{"compound": "Sr₂La₂Mg₂TaSbO₁₂", "space_group": "#146", "method": "HSE", "density ρ [g/cc]": 6.56, "E_hull (compound itself excluded from the hull) [meV per atom]": 13}
{"compound": "ordered Ba₀.₅Sr₀.₅Te", "space_group": "#166", "method": "r2SCAN+rVV10", "density ρ [g/cc]": 4.98, "E_hull (compound itself excluded from the hull) [meV per atom]": 7, "cohesive energy [eV per atom]": 4.36}
{"compound": "Ga₂AlN₃", "space_group": "#119", "method": "r²SCAN", "density ρ [g/cc]": 5.21, "E_hull (compound itself excluded from the hull) [meV per atom]": 14, "cohesive energy [eV per atom]": 4.89}
{"compound": "Cs₅AuSe₂", "space_group": "#140", "method": "r2SCAN+rVV10", "density ρ [g/cc]": 5.24, "E_hull (compound itself excluded from the hull) [meV per atom]": 17, "cohesive energy [eV per atom]": 2.68}
{"compound": "Al₂Te₃", "space_group": "#169", "method": "r2SCAN+rVV10", "density ρ [g/cc]": 4.53, "E_hull (compound itself excluded from the hull) [meV per atom]": 7, "cohesive energy [eV per atom]": 3.50, "observed": "Al2Te3 (defect wurtzite): density 4.5 g/cm³; Al2Te3 (phase not stated): cohesive energy 3.36 eV per atom (heats of formation)"}
{"compound": "PbLa₂Sb₂Te₃", "space_group": "#129", "method": "r2SCAN+rVV10", "density ρ [g/cc]": 7.28, "E_hull (compound itself excluded from the hull) [meV per atom]": 18, "cohesive energy [eV per atom]": 4.31, "electronic density of states at the Fermi level N(E_F) [per eV per atom]": 0.18}
{"compound": "CuNiS4", "space_group": "P21/c", "method": "r²SCAN", "density ρ [g/cc]": 4.44, "E_hull (compound itself excluded from the hull) [meV per atom]": 7, "cohesive energy [eV per atom]": 3.68, "electronic density of states at the Fermi level N(E_F) [per eV per atom]": 0.30}
{"compound": "ZrCoSi", "space_group": "#189", "method": "GGA-PBEsol", "density ρ [g/cc]": 6.88, "electronic density of states at the Fermi level N(E_F) [per eV per atom]": 0.83}
{"compound": "Ra₂P", "space_group": "#166", "method": "r2SCAN+D4", "density ρ [g/cc]": 4.89, "E_hull (compound itself excluded from the hull) [meV per atom]": 9, "electronic density of states at the Fermi level N(E_F) [per eV per atom]": 0.46}
{"compound": "Zr₃C₂As₂", "space_group": "#194", "method": "r²SCAN", "density ρ [g/cc]": 6.50, "E_hull (compound itself excluded from the hull) [meV per atom]": 242, "cohesive energy [eV per atom]": 6.23, "electronic density of states at the Fermi level N(E_F) [per eV per atom]": 0.41}
{"compound": "V₄Re", "space_group": "#87", "method": "r²SCAN", "density ρ [g/cc]": 9.63, "E_hull (compound itself excluded from the hull) [meV per atom]": 13, "cohesive energy [eV per atom]": 5.49, "electronic density of states at the Fermi level N(E_F) [per eV per atom]": 1.09}
{"compound": "CaLaCu₄", "space_group": "#12", "method": "r²SCAN", "density ρ [g/cc]": 6.29, "E_hull (compound itself excluded from the hull) [meV per atom]": 16, "cohesive energy [eV per atom]": 3.74, "electronic density of states at the Fermi level N(E_F) [per eV per atom]": 0.60}
{"compound": "Pb4Pt3Sn5O24", "space_group": "P2", "method": "r2SCAN+rVV10", "density ρ [g/cc]": 8.96, "E_hull (compound itself excluded from the hull) [meV per atom]": 45, "cohesive energy [eV per atom]": 4.54}
{"compound": "Sc4Cu7Be", "space_group": "P-3m1", "method": "r²SCAN", "density ρ [g/cc]": 6.06, "E_hull (compound itself excluded from the hull) [meV per atom]": 16, "cohesive energy [eV per atom]": 4.16, "electronic density of states at the Fermi level N(E_F) [per eV per atom]": 0.66}
{"compound": "Ti6N7", "space_group": "Cm", "method": "r²SCAN", "density ρ [g/cc]": 4.91, "E_hull (compound itself excluded from the hull) [meV per atom]": 38, "cohesive energy [eV per atom]": 6.54, "electronic density of states at the Fermi level N(E_F) [per eV per atom]": 0.27}
{"compound": "NaLiHfZr₃N₆", "space_group": "#151", "method": "r²SCAN", "density ρ [g/cc]": 6.54, "E_hull (compound itself excluded from the hull) [meV per atom]": 47, "cohesive energy [eV per atom]": 6.20}
{"compound": "Hf₃Co₂CuInSb₂", "space_group": "#156", "method": "r²SCAN", "density ρ [g/cc]": 10.63, "cohesive energy [eV per atom]": 4.95}
{"compound": "Zr₂N", "space_group": "#141", "method": "r2SCAN+rVV10", "density ρ [g/cc]": 6.67, "E_hull (compound itself excluded from the hull) [meV per atom]": 8, "cohesive energy [eV per atom]": 7.01, "electronic density of states at the Fermi level N(E_F) [per eV per atom]": 0.42}
{"compound": "Ta₄SiB₄", "space_group": "#71", "method": "r²SCAN", "density ρ [g/cc]": 12.93, "E_hull (compound itself excluded from the hull) [meV per atom]": 171, "cohesive energy [eV per atom]": 7.43, "electronic density of states at the Fermi level N(E_F) [per eV per atom]": 0.41}
{"compound": "BaScO₃", "space_group": "#221", "method": "r²SCAN", "density ρ [g/cc]": 5.25, "E_hull (compound itself excluded from the hull) [meV per atom]": 101, "cohesive energy [eV per atom]": 5.96, "electronic density of states at the Fermi level N(E_F) [per eV per atom]": 0.69}
{"compound": "RhV₃S₄", "space_group": "#12", "method": "r²SCAN", "density ρ [g/cc]": 5.15, "E_hull (compound itself excluded from the hull) [meV per atom]": 125, "cohesive energy [eV per atom]": 4.93}
{"compound": "MgAl₂Sb₄I₈", "space_group": "#164", "method": "r2SCAN+rVV10", "density ρ [g/cc]": 4.69, "E_hull (compound itself excluded from the hull) [meV per atom]": 52, "cohesive energy [eV per atom]": 2.73}
{"compound": "CsNbTeO₆", "space_group": "#91", "method": "r²SCAN", "density ρ [g/cc]": 5.40, "E_hull (compound itself excluded from the hull) [meV per atom]": -75, "cohesive energy [eV per atom]": 5.02}
{"compound": "TiP-type ZrAs", "method": "r²SCAN", "density ρ [g/cc]": 6.73, "E_hull (compound itself excluded from the hull) [meV per atom]": -221, "cohesive energy [eV per atom]": 5.60, "electronic density of states at the Fermi level N(E_F) [per eV per atom]": 0.34}
{"compound": "Pt₃IrS₄", "space_group": "#65", "method": "r²SCAN", "density ρ [g/cc]": 10.16, "E_hull (compound itself excluded from the hull) [meV per atom]": 111, "cohesive energy [eV per atom]": 4.90, "electronic density of states at the Fermi level N(E_F) [per eV per atom]": 0.11}
{"compound": "CdCON₂H₄Cl₂", "space_group": "#2", "method": "r2SCAN+rVV10", "density ρ [g/cc]": 2.88, "E_hull (compound itself excluded from the hull) [meV per atom]": 11, "cohesive energy [eV per atom]": 3.86}
{"compound": "AgBi₁₁Ta₄O₂₈", "space_group": "#1", "method": "HSE", "density ρ [g/cc]": 9.05}
{"compound": "Rb₂Mg₃Mo₆O₁₆", "space_group": "#194", "method": "r²SCAN", "density ρ [g/cc]": 5.09, "E_hull (compound itself excluded from the hull) [meV per atom]": 48, "cohesive energy [eV per atom]": 5.48}
{"compound": "Pd₅Pb", "space_group": "#191", "method": "r²SCAN", "density ρ [g/cc]": 11.47, "E_hull (compound itself excluded from the hull) [meV per atom]": 208, "cohesive energy [eV per atom]": 3.89, "electronic density of states at the Fermi level N(E_F) [per eV per atom]": 0.86}
{"compound": "Pb₄PtIr₃O₁₃", "space_group": "#160", "method": "r²SCAN", "density ρ [g/cc]": 11.05, "E_hull (compound itself excluded from the hull) [meV per atom]": -5, "cohesive energy [eV per atom]": 4.66, "electronic density of states at the Fermi level N(E_F) [per eV per atom]": 0.30}
{"compound": "MgInAlSiO₆", "space_group": "#4", "method": "r²SCAN", "density ρ [g/cc]": 5.34, "E_hull (compound itself excluded from the hull) [meV per atom]": 137, "cohesive energy [eV per atom]": 5.63}
{"compound": "K8Ba8PaNb7S32", "space_group": "Pm", "method": "r²SCAN", "density ρ [g/cc]": 3.28, "E_hull (compound itself excluded from the hull) [meV per atom]": 35, "cohesive energy [eV per atom]": 4.71}